Computed values

According to transition-state theory on ωB97M-V//r²SCAN+rVV10, the reaction C6H4N3* + H2O → benzotriazole + OH* at a full inhibitor layer of benzotriazole (bound by benzotriazole + OH* → C6H4N3* + H2O; 2.1 per nm²) on amorphous SiO2 with 4.1 OH per nm² (1.45 nm² cell, gas at 10 Pa) (remark: r2SCAN+rVV10 missed its lab check on layers' densities and losses; one patch of a glass that a learned potential made; the slab has a lower form) has a Arrhenius activation energy of desorption of the gaseous product (250 °C) of 0.70 eV and a log10 of the rate constant of desorption of the gaseous product in s⁻¹ (250 °C) of 10.1.